DFT results

AgBiO8W2 in I-4, substitutional niobium on the tungsten site (Nb_W) by the study of a defect (r²SCAN, against HSE06's band edges, with one trapped carrier's self-interaction removed) → defect formation energy (DFE) with EF at the center of the band gap, under defect-favoring growth conditions 0.22 eV, acceptor-related emission peak energy 2.29 eV, defect capture barrier Eb (classical) 1.67 eV
Rb2S3Si in C2/m, substitutional phosphorus on the sulfur site (P_S) by the study of a defect (r²SCAN+rVV10, against HSE06's band edges) → defect formation energy (DFE) with EF at the center of the band gap, under defect-favoring growth conditions 0.82 eV
tetragonal CsO4Tc, substitutional barium on the cesium site (Ba_Cs) by the study of a defect (r²SCAN, against HSE06's band edges, with one trapped carrier's self-interaction removed) → defect formation energy (DFE) with EF at the center of the band gap, under defect-favoring growth conditions -1.40 eV
Cs3I4Re3S4 in Fm-3m, hydrogen interstitial (H_i) by the study of a defect (r²SCAN+rVV10, against HSE06's band edges) → defect formation energy (DFE) with EF at the center of the band gap, under defect-favoring growth conditions 1.97 eV, H⁺ interstitial formation energy at the valence band edge 0.49 eV